We ran LAK on r²SCAN+rVV10 geometries on 2H-MoTe2 (P63/mmc) with S on 1% of the Te sites (2.6×10²⁰ cm⁻³) (bulk layered crystal, periodic array of neutral dopants, at the undoped r2SCAN+rVV10 lattice, no spin-orbit coupling) (remark: the same calculation in HSE06 missed its lab check) and found that its calculated change in the gap between the host-like VBM and CBM on doping is -0.003 eV.